Computed values

According to r²SCAN on HSE06 geometries, fluorine on a lattice site (F_C) in diamond (C) (charge -2, spin 1/2, about Cs symmetry, nucleus: C with 3 C at 1.45 to 1.46 Å, 2.95 Å from the atom with the most spin, mean of 2 alike) (remark: in a test radical the isotropic part was over 25% off the all-electron value) has an isotropic ¹³C hyperfine coupling constant of 26.8 MHz and an anisotropic ¹³C HFC A_aniso (A∥ = A_iso + 2A_aniso) of 11.4 MHz.
According to r²SCAN on HSE06 geometries, tungsten substituting for silicon (W_Si) in 4H-SiC (4H polytype, charge 0, spin 1, on the quasi-cubic site of Si, about C3v symmetry, nucleus: C with 3 Si at 1.86 to 1.87 Å and 1 W at 2.02 Å, 2.02 Å from the atom with the most spin, mean of 3 alike) (remark: in a test radical the isotropic part was over 25% off the all-electron value) has an isotropic ¹³C hyperfine coupling constant of -8.43 MHz and an anisotropic ¹³C HFC A_aniso (A∥ = A_iso + 2A_aniso) of 0.62 MHz.